Computed values

## ScAlCl₆ (No. 146)
rev-vdW-DF2 results
G_VRH: 10.19 GPa
Young's modulus (Voigt–Reuss–Hill average): 25.85 GPa
highest Γ-point phonon frequency of the simulation cell: 388.9 1/cm
energy relative to the composition-weighted average of ScCl₃ and AlCl₃ in their R3̄ forms: 10.79 meV per atom
polycrystalline Poisson's ratio ν (Hill average): 0.268

## In₃Al₂N₃P₂ (No. 8)
PET-MAD-S 1.6 (machine-learned potential) results
G_VRH: 54.30 GPa
Young's modulus (Voigt–Reuss–Hill average): 140.4 GPa
polycrystalline Poisson's ratio ν (Hill average): 0.293
calculated Vickers hardness (empirical relation): 8.199 GPa
polycrystalline longitudinal sound velocity: 6.090 km s⁻¹
transverse wave speed c_T in a polycrystalline solid: 3.294 km s⁻¹

## K₂NaGaH₆ (No. 225)
PBEsol results
G_VRH: 22.29 GPa
Young's modulus (Voigt–Reuss–Hill average): 53.22 GPa
C11: 55.92 GPa
C12: 15.46 GPa
C44: 23.78 GPa
highest Γ-point phonon frequency of the simulation cell: 1518 1/cm

## SrZnO₂ (strontium zinc oxide) (No. 152)
HSE06 results
G_VRH: 34.31 GPa
Young's modulus (Voigt–Reuss–Hill average): 92.40 GPa
C11: 153.7 GPa
C12: 90.94 GPa
C13: 70.63 GPa
C33: 136.3 GPa

## Al₇GaN₄P₄ (No. 1)
PET-MAD-S 1.6 (machine-learned potential) results
G_VRH: 76.44 GPa
Young's modulus (Voigt–Reuss–Hill average): 191.4 GPa
highest Γ-point phonon frequency of the simulation cell: 658.7 1/cm
energy relative to the composition-weighted average of Ga₂NP and Al₂NP in their Cm forms: 17.95 meV per atom
polycrystalline Poisson's ratio ν (Hill average): 0.252
calculated Vickers hardness (empirical relation): 11.54 GPa

## Ti2TaMo3 (P3m1)
SevenNet-l3i5 (machine-learned potential) results
G_VRH: 39.24 GPa
Young's modulus (Voigt–Reuss–Hill average): 110.2 GPa
C11: 246.3 GPa
C12: 173.5 GPa
C13: 156.7 GPa
C33: 257.5 GPa

## LaMn₆Sn₄Ge₂ (No. 191)
MACE-MPA-0 (machine-learned potential) results
G_VRH: 59.22 GPa
Young's modulus (Voigt–Reuss–Hill average): 142.2 GPa
C11: 146.2 GPa
C12: 45.47 GPa
C13: 28.40 GPa
C33: 220.9 GPa

## BaMgO₂ (No. 152)
r2SCAN results
G_VRH: 42.73 GPa
Young's modulus (Voigt–Reuss–Hill average): 110.0 GPa
C11: 143.8 GPa
C12: 64.00 GPa
C13: 55.57 GPa
C33: 140.2 GPa

## K₂PdTe₂ (No. 71)
PET-OMat-S (machine-learned potential) results
G_VRH: 9.70 GPa
Young's modulus (Voigt–Reuss–Hill average): 25.48 GPa
polycrystalline Poisson's ratio ν (Hill average): 0.313
polycrystalline longitudinal sound velocity: 2.857 km s⁻¹
transverse wave speed c_T in a polycrystalline solid: 1.491 km s⁻¹
Debye temperature (elastic): 154.1 K

## Hf₂Zr₂SiC₂ (No. 63)
PET-MAD-S 1.6 (machine-learned potential) results
G_VRH: 108.8 GPa
Young's modulus (Voigt–Reuss–Hill average): 265.2 GPa
highest Γ-point phonon frequency of the simulation cell: 583.0 1/cm
energy relative to the composition-weighted average of Zr₄SiC₂ and Hf₄SiC₂ in their Cmcm forms: 24.82 meV per atom
polycrystalline Poisson's ratio ν (Hill average): 0.219
polycrystalline longitudinal sound velocity: 5.818 km s⁻¹

## Cu₄Hg₂Si₂Te₃S₅ (No. 6)
PET-MAD-S 1.6+D3(BJ) (machine-learned potential) results
G_VRH: 21.58 GPa
Young's modulus (Voigt–Reuss–Hill average): 58.21 GPa
highest Γ-point phonon frequency of the simulation cell: 466.1 1/cm
energy relative to the composition-weighted average of Cu₂HgSiS₄ and Cu₂HgSiTe₄ in their Pmn21 forms: 46.20 meV per atom
polycrystalline Poisson's ratio ν (Hill average): 0.349
polycrystalline longitudinal sound velocity: 3.959 km s⁻¹

## Si₈C₂Sn₃Ge₃ (No. 5)
PET-OMAD-S (machine-learned potential) results
G_VRH: 44.58 GPa
Young's modulus (Voigt–Reuss–Hill average): 113.1 GPa
highest Γ-point phonon frequency of the simulation cell: 697.1 1/cm
energy relative to the composition-weighted average of Si₄CGe₃ and Si₄CSn₃ in their Pmm2 forms: 20.02 meV per atom
polycrystalline Poisson's ratio ν (Hill average): 0.269
polycrystalline longitudinal sound velocity: 5.686 km s⁻¹

## VNi₄Ga (No. 2)
PET-OMat-S (machine-learned potential) results
G_VRH: 64.18 GPa
Young's modulus (Voigt–Reuss–Hill average): 172.2 GPa
polycrystalline Poisson's ratio ν (Hill average): 0.341
polycrystalline longitudinal sound velocity: 5.604 km s⁻¹
transverse wave speed c_T in a polycrystalline solid: 2.752 km s⁻¹
Debye temperature (elastic): 406.3 K

## Sb₂SeTe₂ (No. 10)
rev-vdW-DF2 results
G_VRH: 18.00 GPa
Young's modulus (Voigt–Reuss–Hill average): 44.63 GPa
polycrystalline Poisson's ratio ν (Hill average): 0.240

## PdPt7Te12 (Pm)
PET-OMat-S (machine-learned potential) results
G_VRH: 26.27 GPa
Young's modulus (Voigt–Reuss–Hill average): 66.71 GPa
highest Γ-point phonon frequency of the simulation cell: 184.1 1/cm
energy relative to the composition-weighted average of Pt₂Te₃ and Pd₂Te₃ in their R3̄m forms: 6.502 meV per atom
polycrystalline Poisson's ratio ν (Hill average): 0.270
polycrystalline longitudinal sound velocity: 2.898 km s⁻¹

## GaF3 (R-3m)
r2SCAN results
G_VRH: 62.37 GPa
Young's modulus (Voigt–Reuss–Hill average): 161.2 GPa
Debye temperature (elastic): 557.6 K

## Au₂InSn (No. 59)
PET-OMAD-S (machine-learned potential) results
G_VRH: 21.90 GPa
Young's modulus (Voigt–Reuss–Hill average): 60.48 GPa
polycrystalline Poisson's ratio ν (Hill average): 0.381
polycrystalline longitudinal sound velocity: 3.104 km s⁻¹
transverse wave speed c_T in a polycrystalline solid: 1.363 km s⁻¹
Debye temperature (elastic): 163.3 K

## V2Pd5 (C2/c)
PET-OMat-S (machine-learned potential) results
G_VRH: 59.36 GPa
Young's modulus (Voigt–Reuss–Hill average): 159.0 GPa
polycrystalline Poisson's ratio ν (Hill average): 0.339
polycrystalline longitudinal sound velocity: 4.892 km s⁻¹
transverse wave speed c_T in a polycrystalline solid: 2.413 km s⁻¹
Debye temperature (elastic): 328.9 K

## BiSb₆As (No. 160)
PBEsol results
G_VRH: 25.81 GPa
Young's modulus (Voigt–Reuss–Hill average): 65.41 GPa
highest Γ-point phonon frequency of the simulation cell: 168.1 1/cm
polycrystalline Poisson's ratio ν (Hill average): 0.267
polycrystalline longitudinal sound velocity: 3.384 km s⁻¹
transverse wave speed c_T in a polycrystalline solid: 1.908 km s⁻¹

## CsYCdBr6 (P312)
PET-OMAD-S (machine-learned potential) results
G_VRH: 4.64 GPa
Young's modulus (Voigt–Reuss–Hill average): 12.49 GPa
C11: 22.62 GPa
C12: 10.54 GPa
C13: 10.50 GPa
C33: 15.88 GPa

## In₂Al₃GaN₆ (No. 6)
PET-MAD-S 1.6+D3(BJ) (machine-learned potential) results
G_VRH: 96.87 GPa
Young's modulus (Voigt–Reuss–Hill average): 246.9 GPa
highest Γ-point phonon frequency of the simulation cell: 780.3 1/cm
energy relative to the composition-weighted average of InGa₂N₃ and InAl₂N₃ in their Pmn21 forms: -4.396 meV per atom
polycrystalline Poisson's ratio ν (Hill average): 0.274
calculated Vickers hardness (empirical relation): 14.63 GPa

## KNaLi₂Ti₂Cr₂Se₈ (No. 12)
SevenNet-0 (machine-learned potential) results
G_VRH: 23.23 GPa
Young's modulus (Voigt–Reuss–Hill average): 59.72 GPa
highest Γ-point phonon frequency of the simulation cell: 255.4 1/cm
energy relative to the composition-weighted average of NaLiTiCrSe₄ and KLiTiCrSe₄ in their P2/m forms: 4.245 meV per atom
polycrystalline Poisson's ratio ν (Hill average): 0.285
polycrystalline longitudinal sound velocity: 4.141 km s⁻¹

## CsKTe (No. 129)
PBEsol results
G_VRH: 6.06 GPa
Young's modulus (Voigt–Reuss–Hill average): 15.80 GPa
C11: 22.08 GPa
C12: 5.99 GPa
C13: 10.75 GPa
C33: 22.80 GPa

## SrCaCo₄B₄ (No. 22)
MACE-MPA-0 (machine-learned potential) results
G_VRH: 56.30 GPa
Young's modulus (Voigt–Reuss–Hill average): 148.2 GPa
highest Γ-point phonon frequency of the simulation cell: 630.0 1/cm
polycrystalline Poisson's ratio ν (Hill average): 0.316
polycrystalline longitudinal sound velocity: 6.289 km s⁻¹
transverse wave speed c_T in a polycrystalline solid: 3.264 km s⁻¹